Formula  Case  Method  Remark  Segregation energy relative to the middle of the film (negative if favorable) [eV per N]
vacuum-separated HfO2 (001) slab containing 6 cation layers and constructed from the monoclinic structure (space group P21/c)  2×1 cell, bare, doped with 1 N for O and 1 F for O per 53 Å² cell, dopants in the outermost cation layer  PBEsol on r2SCAN+rVV10 geometries  the same calculation in r2SCAN+rVV10 missed its lab check  -0.903